Computed values

optB88-vdW//rev-vdW-DF2 run on loss of one H atom from adsorbed CH₃CH(CH₃)CH₃ to the surface, forming CH₃CH(CH₂)CH₃* and H*, on Al-terminated Al₃Ti(110) (remark: the same calculation in rev-vdW-DF2 missed its lab check) finished: forward barrier E_a,fwd, referenced to the adsorbed reactant = 1.74 eV, E_a,app (from the gas-phase reactant) = 1.32 eV
r²SCAN+rVV10//rev-vdW-DF2 run on breakdown of CH₂CO already adsorbed on ruthenium (101̄1) into CH₂* and CO* (remark: the same calculation in rev-vdW-DF2 missed its lab check; the saddle is mainly another motion than the bond's breaking) finished: forward barrier E_a,fwd, referenced to the adsorbed reactant = 0.91 eV, E_a,app (from the gas-phase reactant) = -1.97 eV
optB88-vdW//rev-vdW-DF2 run on *COH → *CO + *H over Rh(111) (remark: the same calculation in rev-vdW-DF2 missed its lab check) finished: forward barrier E_a,fwd, referenced to the adsorbed reactant = 1.02 eV
rev-vdW-DF2 run on elementary step SiCl₂OCH(CH₃)₂* → SiClOCH(CH₃)₂* + Cl* over the silicon-terminated (021) facet of C49-phase TiSi₂ (axis convention a < c < b) (remark: this method missed its lab check; the barrier may be too low, as DFT didn't follow the whole path) finished: forward barrier E_a,fwd, referenced to the adsorbed reactant = 0.34 eV
r²SCAN+rVV10//rev-vdW-DF2 run on reaction Cu(hfac)2* → Cu(hfac)* + hfac* on Al-terminated θ-CuAl2(001) precovered with 1.1 hfac per nm², 1.83 nm² cell, hfac: hexafluoroacetylacetonate (remark: the same calculation in rev-vdW-DF2 missed its lab check on clean surfaces' barriers; the surface itself rearranges; the layer rearranges into a higher form than its reference, and a lower one may exist; only an estimate, as no saddle converged) finished: forward barrier E_a,fwd, referenced to the adsorbed reactant = 0.07 eV
optB88-vdW//rev-vdW-DF2 run on fluorine abstraction from adsorbed Al(N(CH₃)₂)2F by the aluminum-terminated (110) face of gamma-TiAl to leave Al(N(CH₃)₂)2 and F on the surface (remark: the same calculation in rev-vdW-DF2 missed its lab check) finished: forward barrier E_a,fwd, referenced to the adsorbed reactant = 0.65 eV, E_a,app (from the gas-phase reactant) = -2.29 eV
r²SCAN+rVV10//rev-vdW-DF2 run on *O₃ → *O₂ + *O over Cu(111) (remark: the same calculation in rev-vdW-DF2 missed its lab check; it probably has a faster way to split) finished: forward barrier E_a,fwd, referenced to the adsorbed reactant = 0.07 eV, E_a,app (from the gas-phase reactant) = -2.93 eV
rev-vdW-DF2 run on F atom transfer from adsorbed SiH₂F to the Si-terminated (112) surface of tetragonal MoSi₂, leaving SiH₂* (remark: this method missed its lab check) finished: forward barrier E_a,fwd, referenced to the adsorbed reactant = 0.68 eV
r²SCAN+rVV10//rev-vdW-DF2 run on the reaction N2* → 2 N* on Co/Si-terminated CoSi(100) precovered with 15.4 Si per nm², 1.17 nm² cell (remark: the same calculation in rev-vdW-DF2 missed its lab check on clean surfaces' barriers; the surface itself rearranges; the slab's lower magnetic state isn't used) finished: forward barrier E_a,fwd, referenced to the adsorbed reactant = 0.75 eV, E_a of the reverse step, with the products adsorbed apart as the reference = 3.86 eV, E_a,app (from the gas-phase reactant) = 0.61 eV
optB88-vdW//rev-vdW-DF2 run on breakdown of CH₂C(O)CHCCH already adsorbed on molybdenum (110) into CH₂C(O)CHC* and CH* (remark: the same calculation in rev-vdW-DF2 missed its lab check) finished: forward barrier E_a,fwd, referenced to the adsorbed reactant = 0.95 eV
RPBE//rev-vdW-DF2 run on breakdown of SiCl₃CH₃ already adsorbed on iridium (111) into CH₃* and SiCl₃* (remark: only an estimate, as no saddle converged; the reactant is unbound in this method, so this means little) finished: forward barrier E_a,fwd, referenced to the adsorbed reactant = 1.11 eV
RPBE//rev-vdW-DF2 run on CHCN* fragmentation step giving CH* + CN* on a TiN(100) slab with an N/Ti mixed termination finished: forward barrier E_a,fwd, referenced to the adsorbed reactant = 2.12 eV
optB88-vdW//rev-vdW-DF2 run on the reaction BO* → B* + O* on Al/Sc-terminated Al3Sc(111) (remark: the same calculation in rev-vdW-DF2 missed its lab check; the saddle has no imaginary mode on a rigid slab; the surface itself rearranges) finished: forward barrier E_a,fwd, referenced to the adsorbed reactant = 0.53 eV
rev-vdW-DF2 run on reaction MeCpH* → (MeCp)* + H* on Sc/Si-terminated ScSi(010) (axes c < a < b), MeCpH: 1-methylcyclopentadiene (remark: this method missed its lab check) finished: forward barrier E_a,fwd, referenced to the adsorbed reactant = 0.21 eV, E_a,app (from the gas-phase reactant) = -1.29 eV
rev-vdW-DF2 run on the reaction Nb(CH2)* → Nb* + CH2* on Si-terminated NbSi2(10-12) (remark: this method missed its lab check) finished: forward barrier E_a,fwd, referenced to the adsorbed reactant = 0.77 eV
r²SCAN+rVV10//rev-vdW-DF2 run on surface reaction MoO(NH₂)Cl₄(ads) → MoO(HCl)(NH)Cl₃(ads) on Mo/N-terminated β-Mo₂N(001) (remark: the same calculation in rev-vdW-DF2 missed its lab check; may include the slab's own magnetism) finished: forward barrier E_a,fwd, referenced to the adsorbed reactant = 2.04 eV